Computed values

reaction CCHCHO* + O* → CCHCO* + OH* on the Ru(0001) surface | rev-vdW-DF2 | r(C···H) of the scissile bond in the transition structure: 1.47 Å | H-O bond length in the transition state (forming bond): 1.30 Å | abs(ν_imag) at the TS, rigid slab: 1492 cm^-1 | q_Bader(ads) at the TS: -1.64 e | zero-point energy correction to the forward activation energy: -0.18 eV